| Compound | Symmetry | Case | Functional | Remark | Result |
|---|---|---|---|---|---|
| Si | - | carbon in an interstitial position complexed with gallium on a lattice site (C_{i}–Ga_{Si}), net magnetization 0 μB (q = +1), 1 μB (q = 0), metastable geometry for q = +1 | DD-r2SCAN | one charge would lose its carrier to a band; such values missed their lab check | E(q = +1, Req of q = 0) − E(q = +1, Req of q = +1) 0.05 eV; dimensionless Huang–Rhys coupling constant S for the defect relaxing in charge state +1 from its charge 0 geometry 1.8; effective mode energy in charge state +1, one-dimensional +1/0 configuration coordinate 25 meV; E(q = 0, Req of q = +1) − E(q = 0, Req of q = 0) 0.05 eV; dimensionless Huang–Rhys coupling constant S for the defect relaxing in charge state 0 from its charge +1 geometry 1.9; effective mode energy in charge state 0, one-dimensional +1/0 configuration coordinate 26 meV |
| one Mg atom on suspended graphene containing a single C vacancy | - | - | HSE06+rVV10 on r2SCAN+rVV10 geometries | not checked against measurements | through-sheet diffusion barrier from where the atom lands 2.92 eV |
| amorphous gallium zinc oxide (Ga:Zn = 1:5 in atomic ratio) with interstitial oxygen | - | at a site where it rests at charge 0 as a peroxide ion, with O bonded to Zn at 1.93 Å, Zn at 1.95 Å, and O bonded to Zn at 1.95 Å, Ga at 1.98 Å, Fermi level at the conduction band minimum, against ½O2 | HISS | a learned potential made the glass; not checked against measurements, and a related check on crystals missed; a single hole may be bound too weakly; one site in one model | formation energy in charge state -1 0.02 eV |
| gas-phase dissociation GaMe2Ph⁻ → GaMePh⁻ + CH3 | - | - | ωB97M-V//ωB97X-D3(BJ) | not checked against measurements | fragmentation energy at 0 K 2.07 eV |
| freestanding HfO2 membrane with (100) faces and 6 cation layers, derived from the centrosymmetric Pbcn polymorph | - | reference cell for hkl: 4.9 × 5.7 × 5.2 Å, O → NH substitutions per face: 1 per 30 Å² | r2SCAN+rVV10 | not checked against measurements | magnitude of the lateral cation–anion polar displacement at the film's mid-thickness 0.048 Å; out-of-plane polar displacement of cations relative to anions at the film centre (magnitude) 0.000 Å |
| gas-phase reaction Si(OCH3)3(CH2CH2CH3) + cyclo[OSiH2OSiH2] → Si(OCH3)2(CH2CH2CH3)(OSiH2OSiH2OCH3) | - | second reactant: a molecular model of a siloxane ring of two Si; surface modeled: silica | ωB97X-D3(BJ) | - | first reactant's reacting Si–O bond length 1.64 Å; Mayer bond order (MBO) of the reactive Si–O bond in the first reactant 1.21; Si Hirshfeld charge (first reactant) 0.51 e; separation between the Si and O atoms of the second reactant's reacting bond 1.68 Å; Mayer bond order in reactant 2 of the Si–O bond involved in the reaction 1.06; Hirshfeld charge of the reacting Si atom in the second reactant 0.5 e |
| gas-phase reaction CHCOH → CHCO + H | - | - | a collision-limit estimate on ωB97M-V//PBE0-D3(BJ) with Lindemann falloff | not checked against measurements | log10(k_max / s⁻¹) at 300 °C in 100 Pa N2, with k_max an upper bound on the rate constant -13.5 |
| O_i near the a-SiO2/a-InGaZnO4 interface | - | 0.4 Å into the amorphous InGaZnO4 from interface 2, bonded to 1 O + 1 Si at charge +1, bonded to 1 Si + 1 Zn at charge -2 | HSE06 | one site in one model; the defect moves or rebonds away from this site; not converged with the cell's size; this method missed its lab check | effective correlation energy U (negative for negative-U behavior), charge state -1 -0.68 eV |
| formation of SiH2* and an adsorbed chlorine atom from SiH2Cl* on silicon-terminated C49-type TiSi2(021) (Miller indices for a < c < b) | - | - | r2SCAN+rVV10//rev-vdW-DF2 | not checked against measurements | reaction energy for separately adsorbed reactants and products -0.45 eV |
| bixbyite In2O3 | Ia-3 | calcium substituting for indium (CaIn), charge +1, spin 1, on the In site with 6 O at a mean 2.18 Å, about Ci symmetry, nucleus: In with 6 O at 2.14 to 2.20 Å, 2.15 Å from the atom with the most spin, mean of 2 alike | HSE06 | a lower, rearranged state exists; the isotropic part lacks core polarization | Fermi contact hyperfine parameter a of ¹¹⁵In -77.8 MHz; ¹¹⁵In dipolar hyperfine coupling T (A∥ = A_iso + 2T) -1.97 MHz |
| gaseous c-C5F10 | - | name: decafluorocyclopentane | ωB97M-V//ωB97X-D3(BJ) | - | ionization energy (adiabatic) 11.72 eV; adiabatic electron affinity (AEA) 0.71 eV |
| dissociative ionization of gaseous ScCl3 into ScCl2 + Cl⁺ + 2 e⁻ by electron impact | - | - | ωB97M-V//ωB97X-D3(BJ) | not checked against measurements | reaction threshold energy from thermochemistry at 0 K 18.08 eV |
| interstitial H2 molecule in a-InGaZnO of composition In:Ga:Zn = 1:4:1 | - | Fermi level at the bottom of the conduction band, with H2 gas as the reference state | HISS | a learned potential made the glass; not checked against measurements | spread (1σ) in formation energy over sites adjacent to voids for H2 that stays intact at charge 0 0.08 eV |
| CH(CH2CH3)CH2CH2CH2CH2CH2 ring adsorbed on Mo(110) | - | - | detailed balance with unit sticking on r2SCAN+rVV10//rev-vdW-DF2 | the same calculation in rev-vdW-DF2 missed its lab check on binding energies | log10(kd/s⁻¹) for desorption at 200 °C 6.2; log10(kd/s⁻¹) for desorption at 300 °C 7.9; log10(kd/s⁻¹) for desorption at 400 °C 9.2 |
| OH-terminated α-cristobalite SiO2(101), 4.9 single SiOH/nm² | - | reaction O-MoOCl3* + H2O → O-MoCl3(OH)2* (addition across a double bond; following O-H* + MoOCl4 → O-MoOCl3* + HCl; the grafted Mo is bonded to one O of the surface), 1.63 nm² surface cell | r2SCAN+rVV10 | not checked against measurements; a higher saddle may lie on the way | activation barrier relative to the adsorbed state 1.69 eV; energy of the transition state above the separated reactants 0.73 eV; reverse barrier 0.57 eV |
| gaseous Hf(NH2)3 | - | name: triamidohafnium | binary-encounter-Bethe (BEB) theory on Hartree-Fock orbitals with an ωB97M-V threshold | not checked against measurements; Hartree-Fock's electronic state may differ from DFT's | electron-impact total ionization cross section (TICS) at 8 eV 0.610 Å²; electron-impact total ionization cross section (TICS) at 10 eV 1.10 Å²; electron-impact total ionization cross section (TICS) at 12 eV 1.98 Å²; electron-impact total ionization cross section (TICS) at 15 eV 3.46 Å²; electron-impact total ionization cross section (TICS) at 20 eV 6.11 Å²; electron-impact total ionization cross section (TICS) at 30 eV 9.58 Å² |
| dissociation step *CHCHCCCHC → *CHCHC + *CCHC on the (211) facet of Ir | - | - | r2SCAN+rVV10//rev-vdW-DF2 | the same calculation in rev-vdW-DF2 missed its lab check | Ea from the adsorbed reactant 1.38 eV |
| reaction of [Sn(H2O)5]²⁺ with C2O4²⁻ in water to give [Sn(C2O4)(H2O)2] and 3 H2O | - | ligand, in any protonation state: oxalate | r2SCAN-D4/SMD//B3LYP-D4 with no outer waters | the same calculation in ωB97M-V/SMD missed its lab check; the method's mean absolute error on like measurements is 8.8 log units | log₁₀ K_bind (25 °C) 20.8 |
| amorphous Al2O3 with 7.2 OH per nm² | - | reaction C6H6N* + H2 → aniline + H* at a full inhibitor layer of aniline (bound by aniline + OH* → C6H6N* + H2O; 4.5 per nm²), 1.11 nm² cell | rev-vdW-DF2//r2SCAN+rVV10 | r2SCAN+rVV10 missed its lab check on layers' densities and losses; one patch of a glass that a learned potential made; the slab has a lower form | activation energy from the adsorbed state 1.69 eV; saddle-point energy relative to the isolated reactants 1.63 eV; adsorbed-product state energy with respect to the isolated reactants 1.00 eV; overall energy change of reaction from isolated reactants to isolated products 1.40 eV; desorption energy E_des of the gas-phase product 0.41 eV |
| a-InGaZnO4 obtained at a quenching rate of 270 K ps⁻¹ | - | O atom (bonded to 2 In and 2 Zn at 1.95 to 2.27 Å), pristine, quenched model 2 | r2SCAN | such values missed their lab check; a learned potential made the glass | ¹⁷O quadrupolar coupling constant C_Q 2.48 MHz; quadrupolar asymmetry parameter ηQ 0.30 |
| the reaction CH3CH2C* → CH3CHC* + H* on Ni-terminated δ-Ni2Si(100) (axes b < a < c) | - | - | RPBE//rev-vdW-DF2 | - | Ea from the adsorbed reactant 0.41 eV |
| beryllium-doped HfO2 in the polar Pca2_1 phase, Be on 9.38% of cation sites with compensating V_O on 4.69% of O sites | - | stress-free, one Hf29Be3O61 SQS, monodomain, 1 = long axis, 3 = polarization direction with fluorite as the nonpolar reference | HSE06 | not checked against measurements; the polar phase is strongly distorted; a more distorted form of the stress-free polar phase is lower | stiffness coefficient C11 306 GPa; stiffness coefficient C22 369 GPa; stiffness coefficient C33 365 GPa; stiffness coefficient C23 111 GPa; stiffness coefficient C13 93 GPa; stiffness coefficient C12 108 GPa |
| gas-phase dissociative ionization e⁻ + HNsBu2 → CH3CH2CHNHCH(CH3)CH2CH3⁺ + CH3 + 2 e⁻ | - | parent molecule: di-sec-butylamine | B2GP-PLYP-D3(BJ)//ωB97X-D3(BJ) | this method's mean absolute error is over its lab check's limit | reaction threshold energy from thermochemistry at 0 K 8.21 eV |
| gaseous titanium tetrafluoride (TiF4) | - | F atom (bonded to Ti; one of 4 alike), single molecule in vacuum | r2SCAN+rVV10 | - | internuclear distance of the fluorine-titanium bond 1.75 Å |